compound	symmetry	case	method	remark	result
Mo2Se4Te2Zr	Cm	atomically thin sheet, 1 layer thick	r2SCAN+D3(BJ)	-	mean distance to the nearest neighbour 2.598 Å; height between the outermost atoms 3.624 Å; lattice constant a 3.494 Å; lattice constant b 18.10 Å
(010) BaCu2Te2 surface	Pnma	film 6.6 angstroms in thickness	LDA	doubtful: it includes the strain energy of another functional's geometry	surface energy 0.69 J/m2
Zr3NbC2N2	P-6m2	(11-20) surface, 4.8 Å film	PBEsol	-	work function 3.55 eV
(110) AuMg4Pd5 surface	P4/mmm	film 4.5 angstroms in thickness	HSE06	doubtful	density of states within about 0.2 eV of the Fermi level 0.234 states/eV per atom